Computed values

formula  space group  theory  result
CsMnTiS3  P-1, #2  r²SCAN  conduction-band effective mass along a 0.48 mₑ; effective mass of electrons along the ab-plane normal 19 mₑ
InCrF4  C2/m, #12  r2SCAN+U+rVV10  me* along c 5.1 mₑ; electron effective mass me* along the b direction 5.5 mₑ; effective mass of electrons normal to the (100) plane 39 mₑ
Fr3As2Br9  P-3m1, #164  r2SCAN+rVV10  mn* parallel to the (001) plane 0.37 mₑ; me* along c 0.47 mₑ
Tl2CrO4  Pnma, #62  r²SCAN  electron effective mass me* along the b direction 1.9 mₑ; conduction-band effective mass along a 4.1 mₑ; me* along c 12 mₑ
C9H7N5  P-1, #2  r2SCAN+rVV10  electron effective mass at 14° from [110] 1.8 mₑ; electron effective mass at 20° from the normal to the bc plane 4.1 mₑ; effective mass of electrons at an angle of 15° to the normal of the ab plane 8.4 mₑ
TlBiCr2O8  P-3, #147  r²SCAN  mn* parallel to the (001) plane 1.4 mₑ; me* along c 2.2 mₑ
Ba5Al3F19  I4/m, #87  r²SCAN  mn* parallel to the (001) plane 0.71 mₑ; me* along c 0.60 mₑ
Cd2GeSiP4  I-4, #82  r²SCAN  mn* parallel to the (001) plane 0.32 mₑ; me* along c 0.31 mₑ
Ba5Sn2Te2  Cmce, #64  r2SCAN+rVV10  electron effective mass me* along the b direction 0.92 mₑ; me* along c 1.3 mₑ; conduction-band effective mass along a 2.7 mₑ
Gd3BiO7  Cmcm, #63  r²SCAN  electron effective mass me* along the b direction 0.69 mₑ; conduction-band effective mass along a 0.71 mₑ; me* along c 0.80 mₑ
NaCa4(BO3)3  Ama2, #40  r²SCAN  electron effective mass me* along the b direction 0.52 mₑ; conduction-band effective mass along a 0.58 mₑ; me* along c 0.68 mₑ
NaUBr5  C2/c  r2SCAN+U  electron effective mass me* along the b direction 35 mₑ
Rb2SmTmO4  P2/m, #10  r²SCAN  electron effective mass at 5° from [10−1] 0.49 mₑ; electron effective mass at 2° from [101] 0.69 mₑ; electron effective mass me* along the b direction 0.70 mₑ
BaGd2PdO5  P4/mbm, #127  r²SCAN  mn* parallel to the (001) plane 4.5 mₑ; me* along c 2.1 mₑ
In4Ti3Br12  Cm, #8  r2SCAN+U+rVV10  electron effective mass me* along the b direction 4.9 mₑ; effective electron mass at 7° to the c direction 27 mₑ
Cu2Mn2O7  C2/c, #15  r2SCAN+U  electron effective mass me* along the b direction 0.52 mₑ; me* along c 2.2 mₑ
beta-CdC2O4  -  r²SCAN  me* along c 2.2 mₑ; electron effective mass me* along the b direction 5.4 mₑ; effective mass of electrons normal to the (100) plane 38 mₑ
SnSe  P21/m  r2SCAN+rVV10  effective mass of electrons along the ab-plane normal 0.074 mₑ; electron effective mass me* along the b direction 0.79 mₑ; conduction-band effective mass along a 1.3 mₑ
AuTaF6  R-3, #148  r²SCAN  mn* parallel to the (001) plane 1.0 mₑ; me* along c 0.74 mₑ
CsK3Cu2As2  Pm, #6  r2SCAN+rVV10  electron effective mass me* along the b direction 0.23 mₑ; conduction-band effective mass at 9° from the a axis 0.56 mₑ; effective mass of electrons at an angle of 9° to the normal of the ab plane 0.61 mₑ
CsAg2HfF8  C2/m, #12  r²SCAN  effective mass of electrons at an angle of 16° to the normal of the ab plane 8.8 mₑ; electron effective mass me* along the b direction 17 mₑ; conduction-band effective mass at 16° from the a axis 33 mₑ
LiMnAlH6  P21/c, #14  r²SCAN  electron effective mass me* along the b direction 1.4 mₑ; conduction-band effective mass along a 2.5 mₑ
C12H8N2O4Zn  Fdd2, #43  r2SCAN+rVV10  conduction-band effective mass along a 10 mₑ; me* along c 15 mₑ; electron effective mass me* along the b direction 32 mₑ
K2GeO2  P-1, #2  r²SCAN  electron effective mass at 7° from [1−1−1] 0.58 mₑ; electron effective mass at 19° from [1−11] 1.3 mₑ; electron effective mass at 19° from [11−1] 2.5 mₑ
LiSnO(AsO4)  C2/c, #15  r²SCAN  effective mass of electrons at an angle of 12° to the normal of the ab plane 0.33 mₑ; conduction-band effective mass at 12° from the a axis 0.37 mₑ; electron effective mass me* along the b direction 0.44 mₑ
K2Na4Fe2O5  P42/mnm, #136  r2SCAN+U  mn* parallel to the (001) plane 0.74 mₑ; me* along c 0.58 mₑ
Pb2RhF7  P21/c, #14  r²SCAN  electron effective mass me* along the b direction 2.3 mₑ; conduction-band effective mass at 19° from the a axis 2.7 mₑ; effective mass of electrons at an angle of 19° to the normal of the ab plane 4.2 mₑ
SnCl4  P21/c  r2SCAN+rVV10  electron effective mass at 2° from [101] 0.77 mₑ; conduction-band effective mass along the [10−1] axis 0.96 mₑ; electron effective mass me* along the b direction 1.0 mₑ
Y3GeO5(OH)3  P21/m, #11  r²SCAN  effective electron mass at 12° to the c direction 0.50 mₑ; conduction-band effective mass normal to that direction 0.53 mₑ
LaO(NO3)  Pcca, #54  r2SCAN+rVV10  me* along c 5.5 mₑ; conduction-band effective mass along a 12 mₑ
C11H16O2  P21  r2SCAN+rVV10  electron effective mass me* along the b direction 5.7 mₑ; conduction-band effective mass along a 7.8 mₑ
Rb2LiPO4  Cmc21  r²SCAN  electron effective mass me* along the b direction 0.42 mₑ; conduction-band effective mass along a 0.50 mₑ; me* along c 0.51 mₑ